hexagonal MgB2(10-11), thickness t = 10.6 Å; HSEsol (remark: doubtful: it includes the strain energy of another functional's geometry); surface energy γ 2.02 J m⁻²
Cs2SnBr4I2(100) in I4/mmm, tetragonal, thickness t = 15.9 Å; HISS (remark: doubtful: it includes the strain energy of another functional's geometry); surface energy γ 0.07 J m⁻²
HfTaN(100) in P4/nmm, tetragonal, thickness t = 8.2 Å; GGA-PBEsol; surface energy γ 2.72 J m⁻²
PdGeBi in C2/m, (001) surface, 15.0 Å film; r²SCAN; surface energy γ 0.59 J m⁻²
FeCo4Ni7(001) in P-1, triclinic, thickness t = 18.0 Å; MEAM (force field); surface energy γ 1.70 J m⁻²
KIO2F2(100) in Pca2_1, orthorhombic, thickness t = 8.3 Å; HSE; surface energy γ 0.21 J m⁻²
Pt3Pd2Zn4(11-20) in P-3m1, trigonal, thickness t = 6.4 Å; r²SCAN; surface energy γ 1.46 J m⁻²
orthorhombic WP2(100), thickness t = 4.7 Å; PET-OMAD-S (machine-learned potential); surface energy γ 2.49 J m⁻²